Calculated properties

crystal	symmetry	system	method	remark	result
gas-phase dissociation AlMe(NEtMe) → Al(NEtMe) + CH3	-	-	ωB97M-V//ωB97X-D3(BJ)	not checked against measurements	bond strength (BDE, 0 K) 1.53 eV
the aqueous cleavage of the Si-Si bond of Si(OSiH3)(SiH3)(OH)-SiH3 (a cluster model of silicon with oxygen) by HF2⁻	-	3 further explicit waters, etchant at 1 mol/L, associative path	r²SCAN-D4/SMD//B3LYP-D4	this method missed its lab check; the change with temperature is unreliable	log10(k$_{Eyring}$/s⁻¹) per bond at 80 °C with 1 mol/L etchant 4.2
a-In–Ga–Zn–O with cation ratio In:Ga:Zn = 1:1:4	-	Ga atom (neighbours O at 1.85, 1.87 and 1.89 Å; H at 1.56 Å; nearest metal In at 2.83 Å; 1.56 Å from the defect) at an O vacancy holding one H (charge -1; as H on metal; the missing O was bonded to 1 Ga and 3 Zn; nearest metals Ga at 1.7 Å, Zn at 2.0 Å, Zn at 2.5 Å, Zn at 2.6 Å and Zn at 3.3 Å)	HSE06 on r²SCAN geometries	such values missed their lab check; a learned potential made the glass; it may ionize in a larger cell; metals trap two of the electrons, and in HSE06 such forms are almost never as stable as charge +1; includes a lasting rearrangement of the glass	⁷¹Ga quadrupole coupling constant (C_Q) -24.7 MHz; quadrupolar asymmetry parameter η$_Q$ 0.40
SiH$_2$I$_2$/Si(111):H, with each top-layer Si bonded to a single H	-	molecular adsorbate, areal density 0.87 nm⁻²	r²SCAN+rVV10	-	surface distortion energy 0.00 eV; molecular deformation energy on adsorption 0.00 eV; interaction energy of adsorbate and substrate frozen in their adsorbed geometries -0.30 eV; ΔE$_c$,nl on adsorption (nonlocal dispersion term) -0.25 eV; change in zero-point energy upon adsorption 0.01 eV; largest harmonic wavenumber of the adsorbed species 2258 1/cm
amorphous SiO$_2$ with 4.1×10¹⁴ OH/cm²	-	reaction O-H* + HfCp(NMe2)3 → O-Hf(C5H5)(NMe2)2* + HNMe2 (HfCp(NMe2)3 = (cyclopentadienyl)tris(dimethylamido)hafnium) at a full inhibitor layer of 1,3-dimethylimidazol-2-ylidene (bound by IMe + H* → C5H9N2*; 0.7 per nm²), 1.45 nm² supercell	r²SCAN+rVV10	not checked against measurements; one patch of a glass that a learned potential made; the slab has a lower form	ΔE, separated reactants → adsorbed products -2.15 eV
the gas-phase reaction AlH3(NEtMe2) + H2O → AlH2(OH)(NEtMe2) + H2	-	-	ωB97M(2)//PBE0-D3(BJ)	not checked against measurements; the barrier from the reactants' complex may be much higher	ΔH^‡ at 298 K for one step, referenced to isolated reactants 36.8 kJ/mol
HF adsorbed on hydroxylated monoclinic ZrO2(-111), with 4.5 bridging OH per nm²	-	coverage 0.75 per nm², intact	r²SCAN+rVV10	not checked against measurements; at best metastable, as a reacted form is lower in r2SCAN+rVV10	adsorption energy (negative if bound) -0.99 eV
the reaction CHOH* → COH* + H* on Al-terminated θ-CuAl2(001)	-	-	rev-vdW-DF2	-	d(C–H) at the transition state for the bond being cleaved 2.02 Å; modulus of the imaginary harmonic frequency of the transition structure on a rigid slab 550 1/cm; transition-state net Bader charge of the adsorbate -1.79 e; ZPE correction to the forward barrier -0.17 eV
Ga-Zn-O in the amorphous phase (Ga:Zn at. ratio 1:5)	-	Ga atom (bonded to 4 O; 3.72 Å from the defect) at an O vacancy holding one H (charge +1; as H on metal; the missing O was bonded to 2 Ga and 1 Zn; nearest metals Ga at 1.7 Å, Zn at 1.8 Å, Ga at 3.0 Å, Zn at 3.5 Å and Zn at 3.5 Å)	LAK on r²SCAN geometries	such values missed their lab check; a learned potential made the glass; includes a lasting rearrangement of the glass	⁷¹Ga quadrupole coupling constant (C_Q) 18.1 MHz
reaction GeHF$_2$(g) + e⁻ → GeF$_2$⁺(g) + H⁻(g) + e⁻	-	-	PBE0-D3(BJ)//ωB97X-D3(BJ)	not checked against measurements	thermochemical onset at 0 K 11.87 eV
Al(CH$_3$)Cl$_2$ on the Al-terminated (110) surface of Al$_3$Ti	-	-	detailed balance with unit sticking on RPBE//rev-vdW-DF2	the same calculation in rev-vdW-DF2 missed its lab check on binding energies	lg(k$_{des}$/s⁻¹) at T = 200 °C 7.7; lg(k$_{des}$/s⁻¹) at T = 300 °C 9.3; lg(k$_{des}$/s⁻¹) at T = 400 °C 10.3
polar Pca2₁ ZrO$_2$ containing Sm on 6.25% of cation sites together with compensating O-site vacancies on 1.56% of O sites	-	zero stress, one Zr$_{30}$Sm$_2$O$_{63}$ special quasirandom structure (SQS)	hybrid DFT (HSE06)	-	average clamped static dielectric constant 25.5; long-axis (a) static dielectric constant, strain-clamped 21.3; static dielectric constant along b at fixed strain 26.8; low-frequency dielectric constant along [001], the polar axis, at constant strain 28.4
gaseous V(OMe)3⁻	-	quartet, anion of: trimethoxovanadium	ωB97X-D3(BJ)	-	Hirshfeld charge on V 0.27 e; Hirshfeld charge on each methoxy ligand -0.42 e; Hirshfeld spin population on the V atom 2.79; Hirshfeld spin population per methoxide ligand 0.07
rutile tin dioxide	P4$_2$/mnm	C interstitial	r²SCAN with HSE06 band edges	a further charge may be stable; a lower state may be missing; a charge may not be stable	most positive stable charge 4 e
alpha-Si3N4	P31c	Ag on Si's site, on the 6c site with 4 N neighbours at a mean 1.74 Å, with the pure elements as reservoirs	hybrid DFT (HSE06)	not checked against measurements	E$_{form}$ at the VBM (q = -3) 17.87 eV
splitting of surface-bound (CH$_3$)$_3$CNH$_2$ into surface-bound (CH$_3$)$_3$CNH and one hydrogen adatom on the molybdenum/silicon-terminated (110) face of tetragonal MoSi$_2$	-	-	harmonic transition-state theory on optB88-vdW//rev-vdW-DF2	the same calculation in rev-vdW-DF2 missed its lab check on barriers	log₁₀ of the forward rate constant k$_f$ (s⁻¹) at 200 °C -0.4; log₁₀ of the forward rate constant k$_f$ (s⁻¹) at 300 °C 1.9; log₁₀ of the forward rate constant k$_f$ (s⁻¹) at 400 °C 3.5; common logarithm of the rate constant of the back reaction in s⁻¹ per site, at 300 °C and unit coverages 2.2; log10 of the reactive sticking probability at 300 °C -3.5
a-HfO$_2$ with OH coverage of 6.7 nm⁻²	-	F atom (bonded to Hf of the surface) of reacted XeF2 (split into Xe (with no bond to the surface) and 2 × F (on Hf)), adsorption density 0.84 nm⁻²	r²SCAN on r²SCAN+rVV10 geometries	one small patch, and a learned potential made the glass; other products may be lower	ground-state Bader charge of F -0.74 e; atoms-in-molecules (AIM) charge on F with the core vacancy present and its charge counted 0.02 e; adsorbate Bader electron gain in the core-hole state (overstates charge transfer) 0.24
isolated He⁰–Mn⁰ atom pair	-	interaction energy as a fraction of the bare internuclear repulsion, lowest state identified	scalar-relativistic r²SCAN	not checked against measurements	screening function at an interatomic distance of 3.25 Å 0.000250
gaseous ZnMe(NHtBu)	-	-	PBE0-D3(BJ)	-	dipole moment 0.10 D; ε$_{HOMO}$ -5.96 eV; theoretical HOMO-LUMO separation 5.57 eV; zero-point vibrational correction 453.4 kJ/mol; S⦵(298 K) 427 J/(mol K); strongest infrared absorption peak, harmonic wavenumber 1264 1/cm
6-atom Pd cluster on a single sheet of h-BN	-	best structure from the search, no reaction with the substrate	r²SCAN+rVV10	this method missed its lab check; this method wrongly makes the bulk metal magnetic	energy per metal atom referenced to the bulk phase of the metal 1.94 eV
gas-phase ligand-exchange reaction IrH(CO)$_4$ + Al(CH$_3$)$_3$ → Ir(CH$_3$)(CO)$_4$ + AlH(CH$_3$)$_2$	-	-	transition-state theory with Eckart tunneling on ωB97M-V//ωB97X-D3(BJ)	not checked against measurements	log10 P$_{rxn}$ (per collision, T = 100 °C, high-pressure limit) -31.4; log10 P$_{rxn}$ (per collision, T = 200 °C, high-pressure limit) -25.9; log10 P$_{rxn}$ (per collision, T = 300 °C, high-pressure limit) -22.3; log10 P$_{rxn}$ (per collision, T = 400 °C, high-pressure limit) -19.8
the reaction CCCCC* → CCC* + C2* on Al/Co-terminated CoAl(110)	-	-	harmonic transition-state theory on rev-vdW-DF2	this method missed its lab check on barriers; the program warned about an electronic state	common logarithm of the rate constant of the back reaction in s⁻¹ per site, at 300 °C and unit coverages 1.8
Si(Hf) substitutional point defect at the 180° domain wall with (100) wall plane in FE orthorhombic Pca2_1 Hf$_{0.5}$Zr$_{0.5}$O$_2$	-	with the tetragonal pattern reversed and the polar layers in register, cations ordered in planes that alternate along c, charge 0, defect at (0, 0, 0) of the non-polar parent's cell, one defect per 51 Å² of wall	r²SCAN+rVV10	not checked against measurements; the defect partly reverses its neighbours; the wall doesn't stay at some places; the wall slides freely from some places	binding energy of the defect to the domain wall, positive for attraction 0.058 eV
gas-phase reaction CrO2Et2 → CrO2HEt + C2H4	-	-	r²SCAN-D4//PBE0-D3(BJ)	not checked against measurements	ΔH_298K for the reaction 135.0 kJ/mol
the aqueous cleavage of the Si-O bond of SiF3-OB(OH)3⁻ (a cluster model of borosilicate glass) by water	-	3 further explicit waters, in pure water, associative path	ωB97M-V/SMD//B3LYP-D4	this method missed its lab check	electronic energy of the third intermediate (an adduct) with respect to the isolated reactants -55.8 kJ/mol; relative electronic energy of the product complex (separated reactants set to zero) -64.5 kJ/mol
W_n cluster (n = 4) on a clean wurtzite ZnO(10$\bar{1}$0) slab	-	best structure from the search, no reaction with the substrate	DFT-PBEsol	the same calculation in r2SCAN+rVV10 missed its lab check; rests on an intact structure that is metastable against reacting with the surface	binding energy per atom relative to isolated adatoms (positive = bound) 3.23 eV; ΔE for detaching one adatom to infinite separation on the surface 4.46 eV; energy per metal atom referenced to the bulk phase of the metal 3.05 eV; energy released per atom on forming the adsorbed cluster from free gas-phase atoms (positive if exothermic) 6.10 eV; energy required to break up into separate 2- and 2-atom clusters on the surface 3.95 eV
surface reaction Al(CH$_3$)$_2$(ads) + MoOCl$_3$(ads) → Al(CH$_3$)$_2$Cl(ads) + MoOCl$_2$(ads) on Mo(110)	-	-	harmonic transition-state theory on optB88-vdW//rev-vdW-DF2	the same calculation in rev-vdW-DF2 missed its lab check on barriers; further bonds break past the saddle	log10 of the site-normalized forward rate constant in s⁻¹ at unit coverages, 200 °C 11.2; log10 of the site-normalized forward rate constant in s⁻¹ at unit coverages, 300 °C 11.4; log10 of the site-normalized forward rate constant in s⁻¹ at unit coverages, 400 °C 11.5; common logarithm of the rate constant of the back reaction in s⁻¹ per site, at 300 °C and unit coverages 12.1
pristine W(110)	-	(1-ethyl-1,4-cyclohexadiene)(ethylbenzene)ruthenium adsorbed, 10 Pa gas pressure, 1.13 nm² cell	transition-state theory on rev-vdW-DF2//r²SCAN+rVV10	this method missed its lab check on desorption; crowded by its periodic images; the adsorbed molecule has a nearly broken bond	log10 of the equilibrium fractional coverage of the molecular (non-dissociated) precursor state at 250 °C, ignoring its reactions 0.0
bare Rh(111) surface	-	Cl atom (in AlCl2; bonded to Al) of the adsorbed product of the step AlCl3 → AlCl2* + Cl*, adsorption density 1.01 nm⁻²	r²SCAN+rVV10	the product may have lower forms	Cl-Al bond distance 2.10 Å; z − z(top heavy atom of the adsorbate-free surface) 3.7 Å
surface reaction HI(ads) + O(ads) → OH(ads) + I(ads) on Si-terminated IrSi(011) (b < a < c setting)	-	-	optB88-vdW//rev-vdW-DF2	not checked against measurements	ΔE of reaction with adsorbates at infinite separation -2.41 eV
tetragonal lanthanum disilicide	I4$_1$/amd	off-center Cl on the Si site	DFT (r2SCAN)	not checked against measurements	formation energy relative to the most stable Cl site in the extreme La-rich limit, where a native defect has zero formation energy 0.00 eV; formation energy relative to the most stable Cl site in the extreme Si-rich limit, where a native defect has zero formation energy 1.10 eV; E$_f$ − E$_f$,min for Cl sites at mid-range chemical potentials 0.00 eV
splitting of Co(CO)$_2$(NO)* into Co(CO)$_2$* + NO* on the mixed cobalt/silicon-terminated CoSi(100) surface	-	-	optB88-vdW//rev-vdW-DF2	the same calculation in rev-vdW-DF2 missed its lab check; no saddle was found on the path	energy of the highest point on the proposed path relative to the adsorbed reactant 0.24 eV